DFT results

HSE06 ΔSCF on r²SCAN geometries predicts that a Ga atom (neighbours O at 1.86, 1.89, 1.91, 2.03 and 2.08 Å; nearest metal Ga at 3.03 Å; 2.99 Å from the defect) at an O vacancy (charge +2; the missing O was bonded to 3 Ga; nearest metals Ga at 1.9 Å, Ga at 2.2 Å, Ga at 2.8 Å, Ga at 3.0 Å and Ga at 3.3 Å) in amorphous indium gallium oxide with an atomic In:Ga ratio of 1:5 (remark: not checked against measurements; a learned potential made the glass; includes a lasting rearrangement of the glass; without the cell's charged background, about 0.2 eV higher per unit of positive charge) has a Ga 2p core-level shift (CLS) from the mean Ga binding energy in the pristine film of -0.81 eV.
HSE06 ΔSCF on r²SCAN geometries gives a Ga atom (neighbours O at 1.81, 1.88 and 1.92 Å; H at 1.53 Å; nearest metal Zn at 2.75 Å; 1.53 Å from the defect) at an O vacancy with two H 2.1 and 4.1 Å away (charge +2; as one H on metal and a hydroxyl; the missing O was bonded to 1 In and 2 Ga; the metals nearest to the vacant site are Ga at 2.4 Å, In at 2.5 Å, Ga at 2.6 Å, In at 3.2 Å and In at 3.3 Å) in amorphous oxide with a metal composition of In:Ga:Zn = 3:2:1 (remark: not checked against measurements; a learned potential made the glass; without the cell's charged background, about 0.2 eV higher per unit of positive charge) a Ga 2p core-level shift (CLS) from the mean Ga binding energy in the pristine film of 0.06 eV.